DFT results

formula & space group & case & functional & long-time d-shell moment in the paramagnet (maximum over sites) [Bohr magnetons] & largest instantaneous d-shell magnetic moment [Bohr magnetons] \\
\hline
tetragonal Al$_{2}$PdIr$_{2}$FeTi$_{2}$ & P-4m2 & substitutional indium impurity at the iridium site (In$_{Ir}$) (8-fold site), sublattice concentration 1/8 & PBEsol+DMFT & 0.835 & 1.863 \\